Computed values

Within DFT-r2SCAN, Sc$_{3}$HfFe$_{8}$ (R3m, rhombohedral) is found to have an average volume per atom of 14.5 Å³/atom. Within DFT-r2SCAN, LaPd$_{2}$H$_{3}$ (Cc, monoclinic) is found to have an average volume per atom of 13.2 Å³/atom.